N diffusion along the Σ13 (431)[-111] symmetric tilt grain boundary in bcc Mo
functional: PBEsol
remark: the same calculation in r2SCAN missed its lab check
activation energy Q for diffusion parallel to [-111], incl. any defect formation: 0.92 eV
activation energy Q for diffusion parallel to [2-57], incl. any defect formation: 1.36 eV
minimum activation energy over directions, referenced to bulk diffusion: 0.13 eV
Ea,gb(min) − Ea,bulk + ΔE_seg: -1.53 eV

In diffusion in fcc Rh (bulk)
functional: PBEsol
remark: the same calculation in r2SCAN missed its lab check
activation energy for diffusion (including any defect formation energy): 3.76 eV

N diffusion along the coincidence interface of Ru(0001) with N-terminated WC-type TaN(0001), 16:13 coincidence cell, rotation angle 13.9°, TaN strained by 2.2% and 2.2%
functional: RPBE
remark: the same calculation in r2SCAN missed its lab check; an idealized interface; some host atoms leave their sites in the lowest form
activation energy Q for diffusion parallel to [2-1-10], incl. any defect formation: 1.47 eV
activation energy Q for diffusion parallel to [01-10], incl. any defect formation: 1.47 eV
minimum activation energy over directions, referenced to bulk diffusion: 0.59 eV
Ea,gb(min) − Ea,bulk + ΔE_seg: -0.25 eV

lattice diffusion of Th in Ir
functional: RPBE
remark: the same calculation in r2SCAN missed its lab check
activation energy for diffusion (including any defect formation energy): 2.86 eV

lattice diffusion of B in Cu
functional: PBEsol
remark: the same calculation in r2SCAN missed its lab check
activation energy for diffusion (including any defect formation energy): 0.98 eV